First-principles data

M08-HX run on zincblende cadmium selenide [F-43m, No. 216], +2% uniaxial strain along [110], other dimensions held finished: calculated band-gap energy = 3.66 eV [measured: unstrained CdSe (zincblende, F-43m): band gap = 1.7 eV (300 K)]
HSEsol run on monoclinic CdAlSiN3 [P2_1, No. 4], +3% biaxial strain in the (100) plane, other dimensions held finished: calculated band-gap energy = 3.06 eV
DFT-HSE06 run on tetragonal CoCu2SiSe4 [I-42m, No. 121] (remark: not the ground state) finished: calculated band-gap energy = 1.56 eV
DFT-HSE06 run on orthorhombic Ag2GeS2Te [Cmc2_1, No. 36], +1.5% shear strain between [010] and [001] finished: calculated band-gap energy = 1.42 eV
DFT-HSE06 run on rhombohedral MgZn3S2Se2 [R3m, No. 160], +0.5% uniaxial strain along [0001] finished: calculated band-gap energy = 2.62 eV
DFT-HSE06 run on Zr2InN [P63/mmc] finished: calculated band-gap energy = 0.00 eV
DD-r2SCANH run on tetragonal aluminum sulfide [I4_1md, No. 109], on the lattice of Ga2S3 finished: calculated band-gap energy = 5.30 eV [measured: unstrained Al2S3 (wurtzite): band gap = 4.1 eV (298 K)]
DFT-PBEsol run on tetragonal Cd3InGa8 [P-4m2, No. 115] finished: calculated band-gap energy = 0.00 eV